Calculated properties

With r²SCAN, we obtain for CuHfNiRh in Pmmm a lowest optical phonon at the zone centre (negative if imaginary) of 131.3 cm⁻¹.

Calculations on La3LuAg4O4 in I4mm with HSE06 yield an energy of formation of -2.04 eV/atom.